HSE06 ΔSCF run on Al2O3 on GaAs(001) with Ga termination, mean line of the regular Ga atoms inside the GaAs in a stack (remark: one small model of the interface) finished: Ga 2p core-electron binding energy shift (ΔCEBE) from gas-phase GaCl3 (vacuum-level reference) to the solid (GaAs VBM reference) = -9.63 eV